Computed values

According to rev-vdW-DF2//r2SCAN+rVV10, the reaction O-H* + Zr(NEtMe)4 → O-Zr(NEtMe)3* + HNEtMe (first ligand exchange) on hydroxylated hexagonal La$_2$O$_3$(0001) with a surface OH concentration of 10.0 × 10¹⁴ cm⁻² (in-plane supercell area 1.20 nm²) (remark: r2SCAN+rVV10 missed its lab check on barriers; crowded by its periodic images) has a transition-state energy relative to the adsorbed state of 0.19 eV, an E$_{TS}$ relative to separated reactants of -1.34 eV and a reverse barrier height with respect to the products in their adsorbed state of 0.41 eV.
According to r²SCAN, cubic SrTiO$_3$ (Pm-3m) with a 3.7% W fraction on the Ti sublattice (6.2×10²⁰ cm⁻³) (periodic array of neutral dopants, at the undoped r2SCAN lattice, site symmetry m-3m) (remark: not checked against measurements) has a mean nearest-neighbour distance of tungsten of 1.920 Å, a distance of W from the ideal lattice position of 0.00 Å and a ⟨d$_{NN}$⟩ of the replaced atom in the pure host of 1.953 Å.
According to PBEsol ΔSCF on r2SCAN geometries, a complex of hafnium-site strontium and hafnium-site magnesium in HfZrO$_4$ in Pc (polar orthorhombic phase, Hf and Zr in alternate (001) planes, charge 0, atom: Mg with 7 O at 1.99 to 2.49 Å, part of the defect) (remark: such values missed their lab check, which had only other elements; the frozen core may make Mg's shifts 10 to 20% too large) has a Mg 2p binding energy minus that of magnesium substituting for hafnium in charge state -2 of 0.17 eV.
At the harmonic transition-state theory on rev-vdW-DF2 level, the reaction Hf(NH2)(Cp)* → Hf(Cp)* + NH2* on Hf/N-terminated HfN(100) (remark: this method missed its lab check on barriers) shows a log10 k$_f$(200 °C) in s⁻¹ of -2.7, a log10 k$_f$(300 °C) in s⁻¹ of 0.1, a log10 k$_f$(400 °C) in s⁻¹ of 2.0 and a 300 °C reverse rate constant per site at unit coverages, log10(k/s⁻¹) of 11.0.
According to HSE06, a complex of aluminum-site silicon and aluminum-site silicon in corundum (Al$_2$O$_3$) (+1 charge state, S = 1/2, symmetry close to C1) (remark: this charge is never the stable one) has a net unpaired spin on all aluminum atoms combined of 0.03 electrons, a net unpaired spin on all oxygen atoms combined of 0.45 electrons and a net unpaired spin on all silicon atoms combined of 0.52 electrons.
According to ωB97X-D3(BJ), the gas-phase protonolysis TS for Al(CH$_3$)$_2$Cl + CH$_3$C(O)OH → Al(CH$_3$C(O)O)(CH$_3$)$_2$ + HCl (S = 0 pathway) has a breaking Al–Cl bond length of 2.82 Å, an Al-Cl Mayer bond order (breaking bond) of 0.26, a breaking H–O bond length of 1.75 Å, a H-O Mayer bond order (breaking bond) of 0.04, a r_Al–O (forming bond) of 1.83 Å and a Mayer bond index for the forming Al-O bond of 0.93.
According to harmonic transition-state theory on RPBE//rev-vdW-DF2, the reaction CCHCHCCHC* → CHCCHCHC* + C* on Mo/Si-terminated tetragonal MoSi2(110) has a log10 k$_f$(200 °C) in s⁻¹ of -6.0, a log10 k$_f$(300 °C) in s⁻¹ of -2.5, a log10 k$_f$(400 °C) in s⁻¹ of -0.1 and a 300 °C reverse rate constant per site at unit coverages, log10(k/s⁻¹) of 0.1.
At the r2SCAN with a full core hole level, an O atom (neighbours Ga at 1.85 Å (which has 4 O), Ga at 1.85 Å (4 O), Ga at 1.89 Å (5 O)) in amorphous oxide of Ga and Zn in the atomic ratio 5:1 (quenched sample no. 8, free of defects, convolved with a 1 eV broadening function, energies calibrated on the observed peak of ZnO) (remark: not checked against measurements; a learned potential made the glass) shows an absolute height of the 1st of 3 peaks in the oxygen K-edge absorption spectrum of 1.33 Mb, a cross section at the 2nd of 3 maxima in the O K-edge NEXAFS of 1.03 Mb and an O K-edge XANES intensity at the top of peak 3 of 3 (as a cross section) of 0.48 Mb.
At the r2SCAN molecular dynamics level, the recoil ejection of Al from the surface of initially adsorbate-free Al(110) slab with Cl added at an areal density of 4.4 nm⁻² (Al given 10.26 eV along the outward surface normal, 7 Al-Al and 2 Al-Cl bonds to the rest of the surface, Δz = 2.12 Å below the highest atom, 0.90 nm² cell, 0 K, single run) shows a ΔE$_{pot}$(t = 86.51 fs) of 6.02 eV, a ΔE$_{pot}$(t = 106.32 fs) of 7.13 eV, a ΔE$_{pot}$(t = 123.97 fs) of 7.96 eV and a ΔE$_{pot}$(t = 147.08 fs) of 8.30 eV.
At the r2SCAN on r2SCAN+rVV10 geometries level, a C atom (in C4F5; bonded to 2 F and C) of reacted hexafluorobutadiene (split into F (on Hf) and C4F5 (on O)) on ($\bar{1}$11)-oriented monoclinic HfO$_2$ with a hydroxylated surface holding 2.3 terminal OH, 2.3 bridged OH and 2.3 H$_2$O per square nanometre (at a coverage of 0.76/nm²) (remark: other products may be lower; less sure, as electrons probably drifted into a level that the hole pulls down) shows a Bader charge of C with the core hole (hole charge included) of 0.26 e and a core-hole-induced increase in the adsorbate's Bader electron count (overestimates CT) of 0.19.
At the binary-encounter-Bethe (BEB) theory on Hartree-Fock orbitals with an ωB97M-V threshold level, gaseous CdF2 (name: cadmium difluoride) (remark: not checked against measurements) shows a rate coefficient for ionization by electron impact (Maxwell–Boltzmann distribution, k_BT_e = 2 eV) of 2.6e-17 m³/s, a rate coefficient for ionization by electron impact (Maxwell–Boltzmann distribution, k_BT_e = 3 eV) of 3.6e-16 m³/s and a rate coefficient for ionization by electron impact (Maxwell–Boltzmann distribution, k_BT_e = 5 eV) of 3.6e-15 m³/s.
At the r2SCAN+rVV10 on rev-vdW-DF2 geometries level, an ordered monolayer of C6H6O (R-OH → RO* + ½ H2, R = phenyl) on adsorbate-free RuAl(110) (remark: this kind of calculation missed its lab check; r2SCAN+rVV10's magnetism here may be an artefact; at one density or more, a ring has leant over, and binds through its carbons) shows a packing density with the lower energy per molecule (3.19 vs. 3.99) of 3.19 molecules/nm².
At the harmonic transition-state theory on RPBE//rev-vdW-DF2 level, the *Si(CH$_3$)$_2$(OC(CH$_3$)(CHC(CH$_3$)(O))) → *acac + *Si(CH$_3$)$_2$ step on platinum (111) (acac: acetylacetonate) shows a log10 k$_f$(200 °C) in s⁻¹ of 9.7, a log10 k$_f$(300 °C) in s⁻¹ of 10.5, a log10 k$_f$(400 °C) in s⁻¹ of 11.1 and a 300 °C reverse rate constant per site at unit coverages, log10(k/s⁻¹) of 12.4.
According to PBEsol ΔSCF on HSE06 geometries, a Si atom (bonded to 4 O at 1.61 to 1.63 Å; 3.0 Å from the defect's centre; 1.1 Å into the amorphous SiO2 from the SiO2/HfO2 interface nearest the channel's upper face) at an O vacancy (charge 0; 0.9 Å into the amorphous SiO2 from the SiO2/HfO2 interface nearest the channel's upper face) in a stack of HfO2/SiO2 on Si(001) (remark: atoms' shifts narrowly missed their lab check; one small model of the interface; includes a wider rearrangement of the stack; its carriers may lie in a trap of the stack's own; atoms move off their sites; a lower structure may be missing; the frozen core made Si's shifts 12% too large in test molecules) has a core-hole screening contribution to the Si 2p shift with respect to the same atom in the absence of the defect of 0.06 eV.
According to RPBE//rev-vdW-DF2, H abstraction from CH$_3$OH* to give CH$_3$O* and H* on Mo(321) bearing 1.2 PhEt per nm² (1.67 nm² cell, PhEt: ethylbenzene) (remark: not checked against measurements) has an energy of reaction with all species adsorbed separately of -1.79 eV.
At the r²SCAN level, vacancy-assisted germanium migration in Ti$_2$AlN in P6$_3$/mmc (substituting for Al, as a complex with a vacant Al site) (remark: this method missed its lab check) shows an E$_a$ for diffusion at constant c$_v$ of 0.60 eV.
According to G0W0@ωB97X-D3(BJ)//ωB97X-D3(BJ), gaseous CH2FCF3 (name: 1,1,1,2-tetrafluoroethane) has a binding energy of the occupied level numbered 7 from the HOMO, degenerate sets counted once of 18.3 eV and a binding energy of the occupied level numbered 8 from the HOMO, degenerate sets counted once of 18.3 eV.
At the r2SCAN+rVV10 level, the polar orthorhombic Pca21 phase of Hf$_{0.5}$Zr$_{0.5}$O$_2$ with selenium on 6.25% of the anion sites (unstressed, disorder represented by a single Hf$_{16}$Zr$_{16}$O$_{60}$Se$_4$ quasirandom cell) shows an effective CN of Se of 4.1 and a mean bond length around Se of 2.662 Å.
At the r²SCAN level, an O atom (bonded to 1 Ga and 3 Zn; 3.25 Å from the defect) at an O vacancy holding one H (charge +1; as H on metal; the missing O was bonded to 4 Zn; nearest metals Zn at 1.8 Å, Zn at 2.1 Å, Zn at 2.7 Å, Zn at 2.8 Å and Ga at 3.5 Å) in amorphous oxide with a metal composition of In:Ga:Zn = 1:3:6 (remark: such values missed their lab check; a learned potential made the glass) shows a ¹⁷O C_Q of 1.58 MHz and an EFG asymmetry parameter η of 0.51.
At the ωB97X-D3(BJ) level, the transition state of the gas-phase protolysis Ni(Me-amd)2 + HI → Ni(Me-amd)I + HMe-amd (singlet path, step 2 of 2; HMe-amd: N,N'-dimethylacetamidine, Me-amd: N,N'-dimethylacetamidinate) (remark: spin-contaminated) shows a r(Ni–N) of the scissile bond of 1.98 Å, a Ni–N Mayer BO (bond cleaved in the reaction) of 0.69, a r(H–I) of the scissile bond of 2.59 Å, a H–I Mayer BO (bond cleaved in the reaction) of 0.15, a separation of the nickel and iodine atoms between which the reaction forms a bond of 2.74 Å and a Ni-I MBO (bond formed on reaction) of 0.45.
At the G₀W₀@r2SCAN + r2SCAN+rVV10 relaxation energies level, germanium-site gold in cristobalite-like GeSe$_2$ in I$\bar{4}$2d (remark: spin-orbit coupling matters here, and is left out; less sure for a partly filled d or f shell; a charge may not be stable; not converged with the cell's size; not checked against measurements) shows a trap level E$_t$ − E$_v$ (2+/+) of 0.06 eV and a trap level E$_t$ − E$_v$ (2-/3-) of 2.44 eV.
At the r²SCAN level, vacancy-assisted aluminum migration in NbB$_2$ in P6/mmm (substituting for Nb, as a complex with a vacant Nb site) shows a Bader charge on Al in the most stable configuration of 2.43 e, a magnetic moment of Al in the lowest-energy state of 0 μB, a ground-state relaxation volume of -6.9 Å³, a nearest aluminum-boron separation in the lowest-energy state of 2.41 Å and a nearest aluminum-niobium separation in the lowest-energy state of 3.09 Å.
According to HSE06 on r2SCAN geometries, an O atom (bonded to 4 In; 3.10 Å from the defect) at interstitial H (charge -1; as H on metal; nearest metals In at 1.7 Å, In at 2.0 Å, In at 3.1 Å, In at 3.5 Å and Ga at 3.7 Å) in amorphous In-Ga-Zn oxide (In:Ga:Zn = 10:1:1) (remark: such values missed their lab check; a learned potential made the glass; usually not the lowest form at this charge; the sign means little, as η is near 1) has a ¹⁷O C_Q of 1.35 MHz.
According to r2SCAN + T-matrix, interstitial Fe in wurtzite AlN in P63mc (neutral, 2 unpaired electrons) (remark: not checked against measurements; leaves out scattering by the defect's spin or reorientation) has a lowest resonance frequency of phonon scattering from scattering phase shifts, sharp and broad resonances alike of 4.0 THz.